Simulation summary

BaCaZr2O6 in Pm | GGA-PBE (remark: doubtful: it includes the strain energy of another functional's geometry) | E_form -3.22 eV atom⁻¹
Au in Fm-3m | SevenNet-l3i5 (machine-learned potential) | B0 139 GPa; vs experiment: bulk modulus 167 GPa (fcc, 298 K)
Cd5S3Se2 in R3m | PET-MAD-S 1.6 (machine-learned potential) | volume per atom 26.7 Å³/atom
molybdenum ditelluride in Pa-3 | r²SCAN | DOS within ~0.4 eV of EF 0.308 states/eV per atom | electron spin polarization in an energy window around EF -86.92 % | highest spin magnetic moment among all atomic sites 2.095 μ_B
PbAl7 in P4/mmm | PET-OMat-S (machine-learned potential) (remark: without LO-TO splitting) | highest Γ-point phonon frequency 281 cm^-1
monoclinic InGaO3, +3% biaxial strain parallel to (001) | HSE06@PBE | calculated band gap Eg 2.89 eV; vs experiment: unstrained InGaO3 (β-Ga2O3 type, C2/m): band gap 3.3 eV (approximate)
GeTiO4 in Cmmm | GGA-PBE | volume per atom 10.3 Å³/atom
BaSrHfSnO6 in P4/nmm | SevenNet-0 (machine-learned potential) (remark: without LO-TO splitting) | highest Γ-point phonon frequency 793 cm^-1
CdZn4S4Se in R3m, +0.75% biaxial strain parallel to (0001) | Stillinger-Weber (force field) | E(ε) − E(0) 1.053 meV atom⁻¹ | average of the two in-plane principal stresses (tension taken as positive) 1.055 GPa
CdZn2Se3 in P3m1 | Stillinger-Weber (force field) | VRH shear modulus G 29.74 GPa | Hill Young's modulus EH 76.92 GPa | elastic constant C11 114.4 GPa | elastic constant C12 45.24 GPa | elastic constant C13 36.56 GPa | elastic constant C33 96.56 GPa
MgZnSc4O8 in F-43m, -1.2% uniaxial strain parallel to [001] | PBE0 | calculated direct band gap 6.104 eV
GaAlNSb in R3m, P = 2 GPa | PBE+D3(BJ) | volume per atom 17.3 Å³/atom
ZrTi3N4 in Cmmm, +1.6% biaxial strain in the (001) plane | LDA | DOS within ~0.2 eV of EF 0.436 states/eV per atom
Ge4SeS3 in Pm-3m | GGA-PBEsol | E_form -0.27 eV atom⁻¹
BiAlO3 in R-3c | GGA-PBE | electron band mass 0.44 mₑ
Pb2SSe in P4/nmm | GGA-PBEsol | volume per atom 26.9 Å³/atom
CoPdSbAs in Pmm2 | r²SCAN | a 3.771 angstrom | lattice constant b 5.366 angstrom | c-axis length 6.721 angstrom | mass per unit volume 8.841 g/cm3 | average nearest-neighbor distance ⟨dNN⟩ 2.493 angstrom | shortest center-to-vertex distance in the Pd coordination polyhedron 2.627 angstrom
BiSbS3, freestanding sheet, biaxially strained in plane by +0.8% | HSE06@PBE (remark: doubtful) | valence band maximum below the vacuum level 6.40 eV
Ba2NiCrO6 in P4/mmm | HSE06 | highest spin magnetic moment among all atomic sites 0.848 μ_B
Mg3ZnO4 in R3m, +1% biaxial strain parallel to (0001) | MACE-MPA-0 (machine-learned potential) | volume per atom 10.0 Å³/atom
EuPt2Sn3 in Cmcm | PBE+U | highest spin magnetic moment among all atomic sites 6.750 μ_B
boron phosphide, freestanding sheet | HSEsol | electron affinity χ 4.09 eV
rock-salt magnesium selenide in Fm-3m | GGA-PBE | volume per atom 21.4 Å³/atom
CuHfTiBi3 in Pmm2, +6.75% [001]/[100] shear strain | GGA-PBEsol | DOS within ~0.2 eV of EF 0.663 states/eV per atom | E(ε) − E(0) 8.604 meV atom⁻¹ | shear stress τ 1.806 GPa